protonolysis reaction Al(CH$_3$O)$_2$(CH$_3$)(g) + CH$_3$OH(g) → Al(CH$_3$O)$_3$(g) + CH$_4$(g) | PW6B95-D3(BJ)//ωB97X-D3(BJ) (remark: the same calculation in ωB97M-V missed its lab check on activation energies) | ΔH‡ (298 K, singlet path, vs. separated reactants): -8.6 kJ/mol
Pt_4 on a bare (110)-oriented rutile TiO$_2$ substrate, most favorable adsorption geometry found, cluster unreacted with the surface | r2SCAN+rVV10 (remark: this method missed its lab check; depends on the slab's thickness) | energy per atom to break the cluster up completely into isolated adatoms on the surface: 1.56 eV | single-atom removal energy, referenced to an isolated adatom on the surface: 2.26 eV | per-atom energy with the bulk metal as zero: 1.97 eV | binding energy per atom relative to free atoms (positive = bound): 4.13 eV | fragmentation energy into adsorbed clusters of 2 and 2 atoms: 2.79 eV